Computed values

PBEsol gives the (001) surface of AgCu (Cmmm) (4.1 Å film) (remark: doubtful: the k-mesh, or the interpolation on it, may be too coarse) a density of states N(E) averaged over approximately EF ± 0.2 eV of 0.363 states/eV per atom. r2SCAN predicts that the neutral carbon interstitial in Ca3MgPd8 intermetallic (Cm, No. 8) (supercell size: 36 atoms, reference: pure elements) (remark: doubtful) has an energy of formation of 1.92 eV. r2SCAN+rVV10 predicts that a neutral Co interstitial in SrCo4O8 (R-3m) (26-atom cell) has a density of states N(E) averaged over approximately EF ± 0.4 eV of 0.378 states/eV per atom, a spin polarization near the Fermi level of -59.85 %, a total spin magnetic moment of the cell of 5 μ_B and a maximum atom-resolved spin moment of 2.441 μ_B. r2SCAN+SOC gives TaRhZn2 intermetallic (Cmm2, No. 35) a density of states N(E) averaged over approximately EF ± 0.4 eV of 0.407 states/eV per atom. HSE06 gives the (110) facet of HfMnAu4 intermetallic (P4/mmm, No. 123) (slab thickness = 9.8 Å) a density of states N(E) averaged over approximately EF ± 0.2 eV of 0.383 states/eV per atom, a spin polarization near the Fermi level of -6.89 % and a maximum atom-resolved spin moment of 4.509 μ_B. GW (G0W0 from r2SCAN) gives the niobium vanadium gallium fluoride NbV2Ga3F18 (P-1, No. 2) a calculated bandgap of 1.98 eV. PET-MAD-S 1.6 (machine-learned potential) predicts that a neutral selenium vacancy (site 5 of 8) in ZrSn4S2Se8 (P1, No. 1) (supercell size: 30 atoms, reference: pure elements) (remark: doubtful: it includes the strain energy of another functional's geometry) has an energy of formation of 2.30 eV. HSE06 predicts that the iron chromium selenide FeCr2Se4 (C2/m, No. 12) has a magnetic moment per atom of 1.43 μB/atom. PBEsol predicts that the (100) facet of lanthanum copper oxide La4Cu2O (I4/mmm, No. 139) (slab thickness = 12.3 Å) has a surface energy per unit area of 0.92 J/m^2. vdW-DF2 gives Zr3IrNi2Zn3 intermetallic (P-62m, No. 189) (remark: doubtful: it includes the strain energy of another functional's geometry) a formation enthalpy of -0.41 eV per atom. HSE03 predicts that the (11-20) facet of zirconium tantalum tungsten carbide ZrTa2WC4 (R3m, No. 160) (slab thickness = 7.9 Å) (remark: doubtful: it includes the strain energy of another functional's geometry) has a surface energy per unit area of 3.25 J/m^2. PBEsol gives the (110) surface of YRhPdZn (F-43m) (11.4 Å film) a WF of 3.70 eV.